Calculated properties

ordered SnS1.5Se0.5 [P2/m, #10], selenium-site bismuth (Bi_Se), 1 in every 4 substituted / PBE+D3 (remark: doubtful) / net spin magnetisation per cell: 0.255 μ_B / largest on-site spin moment: 0.096 μ_B
alpha-lithium nitride, lithium-site nickel (Ni_Li) (6-fold site), 1 in every 24 substituted / HSEsol / net spin magnetisation per cell: 1.001 μ_B / largest on-site spin moment: 0.922 μ_B
ordered Mg0.4Zn0.6O [Cm, #8], neutral missing zinc atom (v_Zn) (site 2 of 3), 30-atom host supercell / LDA / net spin magnetisation per cell: 2 μ_B / largest on-site spin moment: 0.316 μ_B
spinel Sc2MnSe4, neutral missing manganese atom (v_Mn), 28-atom host supercell / PBE / net spin magnetisation per cell: 13 μ_B / largest on-site spin moment: 4.095 μ_B
TiSn2S3Se3 [P3m1, #156], tin-site bismuth (Bi_Sn) (site 2 of 2), 1 in every 8 substituted / HSE06 (remark: doubtful) / net spin magnetisation per cell: 0.500 μ_B / largest on-site spin moment: 0.058 μ_B
Al2S3 (aluminum sulfide) [R-3c, #167], neutral sulfur on the aluminum site (S_Al), 30-atom host supercell / r2SCAN / net spin magnetisation per cell: 1 μ_B / largest on-site spin moment: 0.292 μ_B
PbTi2SnO6 [P4mm, #99], oxygen-site fluorine (F_O) (1-fold site), doped with 16.7% fluorine / PBEsol / net spin magnetisation per cell: 0.919 μ_B / largest on-site spin moment: 0.550 μ_B
spinel Sn3N4 [Fd-3m], neutral N vacancy, 28-atom cell / PBE (remark: doubtful) / net spin magnetisation per cell: 0.333 μ_B / largest on-site spin moment: 0.031 μ_B
CsBe2BO3F2 [R32, #155], neutral cesium interstitial (Cs_i), 36-atom host supercell / r2SCAN / net spin magnetisation per cell: 1 μ_B / largest on-site spin moment: 0.276 μ_B
ordered Ge1.5Si1.5N4 [Pm, #6], neutral missing silicon atom (v_Si) (site 1 of 3), 28-atom host supercell / PBE / net spin magnetisation per cell: 4 μ_B
ordered In0.5Ga0.5S [R3m, #160], sulfur-site antimony (Sb_S) (next to 3 Ga), doped with 7.14% antimony / LDA (remark: doubtful) / net spin magnetisation per cell: 0.000 μ_B / largest on-site spin moment: 0.000 μ_B
Sc2InN3 [P-3m1, #164], indium-site mercury (Hg_In), +3% biaxial strain in the (0001) plane (cubic {111}), 1 in 4 substituted / PBEsol (remark: doubtful: the moment doesn't fit the electron count, so bands are partly filled on this k-mesh) / net spin magnetisation per cell: 0.501 μ_B / largest on-site spin moment: 0.045 μ_B
ordered Ge0.5Si0.5O2 [Cmmm, #65], neutral missing germanium atom (v_Ge), 24-atom host supercell / PBE (remark: doubtful) / net spin magnetisation per cell: 0.368 μ_B / largest on-site spin moment: 0.043 μ_B
MgCoGeO4 [Imma, #74], germanium-site tin (Sn_Ge), 1 in every 4 substituted / PBEsol+U / net spin magnetisation per cell: 0.000 μ_B / largest on-site spin moment: 2.697 μ_B
WMoS2Te2 [P-6m2, #187], molybdenum-site chromium (Cr_Mo), (0001) biaxial strain ε∥ = -1.6% (ordered-cell indexing), 1 of 4 sublattice sites / PBE+rVV10L+U (remark: doubtful: the moment doesn't fit the electron count, so bands are partly filled on this k-mesh) / net spin magnetisation per cell: 0.591 μ_B / largest on-site spin moment: 2.588 μ_B
LuAsO4 (lutetium arsenate) [I41/amd, #141], neutral missing arsenic atom (v_As), 48-atom host supercell / r²SCAN+rVV10 / net spin magnetisation per cell: 1 μ_B / largest on-site spin moment: 0.293 μ_B